BaGaGe (space group P6<sub>3</sub>/mmc) was studied in DFT (r2SCAN), where its signed spin polarisation of the current (majority +, minority −) equals 0.00 %, its minimum directional plasma frequency equals 2.29 eV, its maximum directional plasma frequency ω<sub>p</sub>,max equals 3.57 eV, its ρ<sub>0λ</sub> equals 24.6 10⁻¹⁶ Ω m², its resistivity–mean free path product along the most favorable axis equals 20.0 10⁻¹⁶ Ω m² and its ρ<sub>0λ</sub> along the worst transport axis equals 46.4 10⁻¹⁶ Ω m².

GeSb<sub>3</sub>Se<sub>6</sub> (space group R3) was studied in r2SCAN+rVV10, where its signed spin polarisation of the current (majority +, minority −) equals 0.00 %, its rms electron velocity at the Fermi level equals 3.08 10⁵ m/s, its minimum directional plasma frequency equals 1.16 eV, its ρ<sub>0λ</sub> equals 63.0 10⁻¹⁶ Ω m², its resistivity–mean free path product along the most favorable axis equals 53.9 10⁻¹⁶ Ω m² and its ρ<sub>0λ</sub> along the worst transport axis equals 94.6 10⁻¹⁶ Ω m².

Sr2Zn3Ge (space group Pmm2) was studied in DFT (r2SCAN), where its signed spin polarisation of the current (majority +, minority −) equals 0.00 %, its minimum directional plasma frequency equals 3.71 eV, its maximum directional plasma frequency ω<sub>p</sub>,max equals 4.25 eV, its ρ<sub>0λ</sub> equals 18.8 10⁻¹⁶ Ω m², its resistivity–mean free path product along the most favorable axis equals 16.9 10⁻¹⁶ Ω m² and its ρ<sub>0λ</sub> along the worst transport axis equals 20.4 10⁻¹⁶ Ω m².

Within DFT (r2SCAN), Sb<sub>2</sub>AsTe (space group R-3m) is found to have a signed spin polarisation of the current (majority +, minority −) of 0.00 %, a minimum directional plasma frequency of 9.31 eV, a maximum directional plasma frequency ω<sub>p</sub>,max of 9.35 eV, a ρ<sub>0λ</sub> of 7.3 10⁻¹⁶ Ω m², a resistivity–mean free path product along the most favorable axis of 7.3 10⁻¹⁶ Ω m² and a ρ<sub>0λ</sub> along the worst transport axis of 7.3 10⁻¹⁶ Ω m².

Within DFT (r2SCAN), thiospinel Ni<sub>2</sub>CoS<sub>4</sub> is found to have a signed spin polarisation of the current (majority +, minority −) of -60 %, a minimum directional plasma frequency of 2.69 eV, a maximum directional plasma frequency ω<sub>p</sub>,max of 2.69 eV, a ρ<sub>0λ</sub> of 23.8 10⁻¹⁶ Ω m², a resistivity–mean free path product along the most favorable axis of 23.8 10⁻¹⁶ Ω m² and a ρ<sub>0λ</sub> along the worst transport axis of 23.8 10⁻¹⁶ Ω m².

Nb<sub>4</sub>AlC<sub>3</sub> MAX phase was studied in DFT (r2SCAN), where its signed spin polarisation of the current (majority +, minority −) equals 0.00 %, its minimum directional plasma frequency equals 2.28 eV, its maximum directional plasma frequency ω<sub>p</sub>,max equals 3.42 eV, its ρ<sub>0λ</sub> equals 22.4 10⁻¹⁶ Ω m², its resistivity–mean free path product along the most favorable axis equals 18.7 10⁻¹⁶ Ω m² and its ρ<sub>0λ</sub> along the worst transport axis equals 36.7 10⁻¹⁶ Ω m².

Within DFT (r2SCAN), MnP-type IrSi (space group Pnma) is found to have a signed spin polarisation of the current (majority +, minority −) of 0.00 %, a minimum directional plasma frequency of 1.87 eV, a maximum directional plasma frequency ω<sub>p</sub>,max of 5.74 eV, a ρ<sub>0λ</sub> of 16.8 10⁻¹⁶ Ω m², a resistivity–mean free path product along the most favorable axis of 8.2 10⁻¹⁶ Ω m² and a ρ<sub>0λ</sub> along the worst transport axis of 65.0 10⁻¹⁶ Ω m².

Rb2Bi2O5 (space group P4/mmm) was studied in r2SCAN+rVV10, where its signed spin polarisation of the current (majority +, minority −) equals 0.00 %, its rms electron velocity at the Fermi level equals 10.25 10⁵ m/s, its minimum directional plasma frequency equals 0.71 eV, its ρ<sub>0λ</sub> equals 28.5 10⁻¹⁶ Ω m², its resistivity–mean free path product along the most favorable axis equals 19.1 10⁻¹⁶ Ω m² and its plasma frequency along the a axis equals 5.12 eV.

Cu<sub>3</sub>In<sub>2</sub> (space group P-3m1) was studied in DFT (r2SCAN), where its signed spin polarisation of the current (majority +, minority −) equals 0.00 %, its minimum directional plasma frequency equals 6.23 eV, its maximum directional plasma frequency ω<sub>p</sub>,max equals 7.16 eV, its ρ<sub>0λ</sub> equals 11.9 10⁻¹⁶ Ω m², its resistivity–mean free path product along the most favorable axis equals 11.0 10⁻¹⁶ Ω m² and its ρ<sub>0λ</sub> along the worst transport axis equals 14.2 10⁻¹⁶ Ω m².

Ta<sub>2</sub>CoAl<sub>8</sub> (space group P4/mmm) was studied in DFT (r2SCAN), where its signed spin polarisation of the current (majority +, minority −) equals 0.00 %, its minimum directional plasma frequency equals 3.75 eV, its maximum directional plasma frequency ω<sub>p</sub>,max equals 5.20 eV, its ρ<sub>0λ</sub> equals 12.3 10⁻¹⁶ Ω m², its resistivity–mean free path product along the most favorable axis equals 10.6 10⁻¹⁶ Ω m² and its ρ<sub>0λ</sub> along the worst transport axis equals 17.9 10⁻¹⁶ Ω m².

Within r2SCAN+rVV10, NbMo<sub>3</sub> (space group Fm-3m) is found to have a signed spin polarisation of the current (majority +, minority −) of 0.00 %, an rms electron velocity at the Fermi level of 7.99 10⁵ m/s, a minimum directional plasma frequency of 7.61 eV, a ρ<sub>0λ</sub> of 7.3 10⁻¹⁶ Ω m², a resistivity–mean free path product along the most favorable axis of 7.3 10⁻¹⁶ Ω m² and a ρ<sub>0λ</sub> along the worst transport axis of 7.3 10⁻¹⁶ Ω m².

Within DFT (r2SCAN), V<sub>4</sub>CN (space group C2/m) is found to have a signed spin polarisation of the current (majority +, minority −) of 0.00 %, a minimum directional plasma frequency of 3.98 eV, a maximum directional plasma frequency ω<sub>p</sub>,max of 4.27 eV, a ρ<sub>0λ</sub> of 11.2 10⁻¹⁶ Ω m², a resistivity–mean free path product along the most favorable axis of 10.5 10⁻¹⁶ Ω m² and a ρ<sub>0λ</sub> along the worst transport axis of 11.7 10⁻¹⁶ Ω m².

Within DFT (r2SCAN), Hf5Si3N (space group P63/mcm) is found to have a signed spin polarisation of the current (majority +, minority −) of 0.00 %, a minimum directional plasma frequency of 2.39 eV, a maximum directional plasma frequency ω<sub>p</sub>,max of 3.48 eV, a ρ<sub>0λ</sub> of 26.6 10⁻¹⁶ Ω m², a resistivity–mean free path product along the most favorable axis of 18.2 10⁻¹⁶ Ω m² and a ρ<sub>0λ</sub> along the worst transport axis of 34.7 10⁻¹⁶ Ω m².

Within DFT (r2SCAN), InHf<sub>3</sub>N<sub>2</sub> (space group P-6m2) is found to have a signed spin polarisation of the current (majority +, minority −) of 0.00 %, a minimum directional plasma frequency of 3.01 eV, a maximum directional plasma frequency ω<sub>p</sub>,max of 3.37 eV, a ρ<sub>0λ</sub> of 19.0 10⁻¹⁶ Ω m², a resistivity–mean free path product along the most favorable axis of 18.2 10⁻¹⁶ Ω m² and a ρ<sub>0λ</sub> along the worst transport axis of 20.9 10⁻¹⁶ Ω m².

Ti<sub>3</sub>Ge<sub>2</sub> (space group P4/mbm) was studied in DFT (r2SCAN), where its signed spin polarisation of the current (majority +, minority −) equals 0.00 %, its minimum directional plasma frequency equals 2.09 eV, its maximum directional plasma frequency ω<sub>p</sub>,max equals 2.28 eV, its ρ<sub>0λ</sub> equals 23.3 10⁻¹⁶ Ω m², its resistivity–mean free path product along the most favorable axis equals 22.5 10⁻¹⁶ Ω m² and its ρ<sub>0λ</sub> along the worst transport axis equals 25.4 10⁻¹⁶ Ω m².

Hf<sub>4</sub>C<sub>3</sub>N (space group R-3m) was studied in DFT (r2SCAN), where its signed spin polarisation of the current (majority +, minority −) equals 0.00 %, its minimum directional plasma frequency equals 3.59 eV, its maximum directional plasma frequency ω<sub>p</sub>,max equals 5.19 eV, its ρ<sub>0λ</sub> equals 19.9 10⁻¹⁶ Ω m², its resistivity–mean free path product along the most favorable axis equals 16.8 10⁻¹⁶ Ω m² and its ρ<sub>0λ</sub> along the worst transport axis equals 32.0 10⁻¹⁶ Ω m².